When cubic LiPdAgIn (#216) is calculated with DFT-PBEsol, the V/N is 16.2 Å³/atom.
When Bi substituting for Ge in simple cubic Ge (Pm-3m) (1 in 32) is calculated with DFT-r2SCAN, the substitution energy is 0.67 eV.